Simulation summary

## NiCl2* → NiCl* + Cl* step on Ni-terminated δ-Ni2Si(100), indexed with b < a < c, at an Si precoverage of 13.4 nm⁻², 1.05 nm² cell
rev-vdW-DF2 results
remark: the saddle is mainly another motion than the bond's breaking
Ni-Cl distance in the transition state (breaking bond): 2.23 Å
magnitude of the transition state's imaginary frequency (rigid slab): 48 cm-1
net Bader charge on the adsorbate in the transition state: -1.42 e
zero-point correction to the forward barrier: 0.00 eV